{"formula": "As1 B3 P2", "sg": "P3m1, no. 156", "case": "(11-20) surface, 8.1 Å thin film", "xc": "DFT-HSE06", "VBM depth below vacuum [eV]": 6.03}
{"formula": "Ge1 Pb4 Se5", "sg": "I4, no. 79", "case": "(110) surface, 13.4 Å thin film", "xc": "SOGGA", "VBM depth below vacuum [eV]": 4.40}